Relaxed structures from a DFT study of the etch step SF6(g) → F (on 3 Co) + SF5 (on 2 Co), where the SF5 is held only through its F, with no bond from its S to the surface (SF6 breaking its S-F bond) on bare Co(0001)

They can include metastable forms and reference structures, such as a clean host or a free molecule. Learned potentials proposed many of the starting structures, and made any amorphous part.

A slab (Co64F6S, net moment 114.6 μB), relaxed in r2SCAN+rVV10 with the first 32 atoms held:
71
Lattice="9.8533 0 0 -4.9267 8.5332 0 0 0 25" pbc="T T F"
Co 0 1.422 6
Co 2.463 1.422 6
Co 4.927 1.422 6
Co 7.39 1.422 6
Co -1.232 3.555 6
Co 1.232 3.555 6
Co 3.695 3.555 6
Co 6.158 3.555 6
Co -2.463 5.689 6
Co 0 5.689 6
Co 2.463 5.689 6
Co 4.927 5.689 6
Co -3.695 7.822 6
Co -1.232 7.822 6
Co 1.232 7.822 6
Co 3.695 7.822 6
Co 1.232 0.711 8.001
Co 3.695 0.711 8.001
Co 6.158 0.711 8.001
Co 8.622 0.711 8.001
Co 0 2.844 8.001
Co 2.463 2.844 8.001
Co 4.927 2.844 8.001
Co 7.39 2.844 8.001
Co -1.232 4.978 8.001
Co 1.232 4.978 8.001
Co 3.695 4.978 8.001
Co 6.158 4.978 8.001
Co -2.463 7.111 8.001
Co 0 7.111 8.001
Co 2.463 7.111 8.001
Co 4.927 7.111 8.001
Co -0.005 1.425 10.064
Co 2.458 1.425 10.063
Co 4.922 1.425 10.063
Co 7.385 1.425 10.063
Co -1.237 3.558 10.062
Co 1.227 3.559 10.063
Co 3.69 3.558 10.064
Co 6.153 3.558 10.064
Co -2.468 5.691 10.063
Co -0.005 5.692 10.065
Co 2.458 5.691 10.063
Co 4.922 5.691 10.063
Co -3.7 7.825 10.064
Co -1.236 7.825 10.062
Co 1.226 7.825 10.063
Co 3.69 7.825 10.063
Co 1.231 0.715 11.987
Co 3.693 0.713 11.988
Co 6.153 0.713 11.988
Co 8.616 0.714 11.987
Co -0.004 2.849 11.986
Co 2.46 2.847 11.988
Co 4.922 2.847 11.99
Co 7.386 2.848 11.988
Co -1.236 4.979 11.989
Co 1.228 4.98 11.993
Co 3.691 4.978 11.987
Co 6.155 4.979 11.988
Co -2.465 7.112 11.986
Co -0.004 7.113 11.989
Co 2.458 7.112 11.985
Co 4.922 7.11 11.987
F 8.712 0.655 15.069
F 4.817 7.21 15.104
F 1.085 0.559 15.17
S 4.83 8.491 16.028
F -0.084 1.238 16.942
F 3.649 7.891 16.875
F -3.981 7.795 16.978
